DFT results

Crystal  Case  Method  Remark  Result
Si(100) (2×1) dimer surface, one OH and one H per dimer, OH on the same-side atom of successive dimers  reaction O-H* + O-AlCl2* → (O)2AlCl* + HCl (later ligand exchange; following O-H* + AlCl3 → O-AlCl2* + HCl; the grafted Al is bonded to one O and one OH of the surface), surface supercell of 1.18 nm²  ωB97M-V//r²SCAN+rVV10  r2SCAN+rVV10 missed its lab check on barriers  activation energy 1.13 eV; reverse reaction barrier relative to the adsorbed product state 0.07 eV; maximum uphill energy along the full pathway through desorption, from any state to any later one 1.58 eV
amorphous Al2O3 with 7.2 OH/nm²  reaction C6H4N3* + H2 → benzotriazole + H* at a full inhibitor layer of benzotriazole (bound by benzotriazole + OH* → C6H4N3* + H2O; 3.6 per nm²), supercell area of 1.11 nm²  rev-vdW-DF2//r²SCAN+rVV10  r2SCAN+rVV10 missed its lab check on layers' densities and losses; includes a surface proton's move; one patch of a glass that a learned potential made; other bonds change too; the slab has a lower form  reaction barrier from the adsorbed state 1.70 eV
amorphous Si3N4 with 4.3×10¹⁴ cm⁻² NH2 and 4.3×10¹⁴ cm⁻² NH  reaction N-H* + SiHCl3 → N-SiCl3* + H2, supercell area of 1.16 nm²  optB88-vdW//r²SCAN+rVV10  r2SCAN+rVV10 missed its lab check on barriers; includes a surface proton's move; its edge-sharing tetrahedra may be unusually reactive; one patch of a glass that a learned potential made; other bonds change too; the slab has a lower form  reaction barrier from the adsorbed state 0.95 eV
otherwise H-covered 4H-SiC(0001)  reaction H2(g) + Cl* → H* + HCl(g) (exchange with a surface group; the two bonds swap partners) at a surface Si atom, a neighbouring Si bears H, 0.98 nm² cell  ωB97M-V//r²SCAN+rVV10 with a CCSD(T) cluster correction  not checked against measurements  energy barrier measured from the adsorbed state 2.90 eV; ETS − E(separated reactants) 2.85 eV; reverse reaction barrier relative to the adsorbed product state 1.99 eV